Simulation summary

GGA-PBE run on SnC (space group P6_3mc) finished: directional harmonic mean hole mass ⟨1/mh*⟩⁻¹ = 0.177 m_e
PBE+D3(BJ) run on TlGaSeTe (space group P3m1) finished: ρ_calc = 6.619 g/cm³, avg. NN distance rNN = 2.677 Å, unit cell dimension a = 4.108 Å, length of lattice vector c = 33.00 Å, average nearest-neighbor distance at the 4-coordinate Tl site = 2.737 Å